Computed values

* CN2Ta4 [I4/mmm, #139]: DFT-r2SCAN D(E) averaged from about 0.4 eV below to about 0.4 eV above E_F 0.399 states/eV per atom
* CoO4Pt2Zn [P2/m, #10], P_O defect (next to 1 Co, 1 Pt and 2 Zn), 1-in-16 replacement: DFT-PBEsol (remark: doubtful) D(E) averaged from about 0.4 eV below to about 0.4 eV above E_F 0.465 states/eV per atom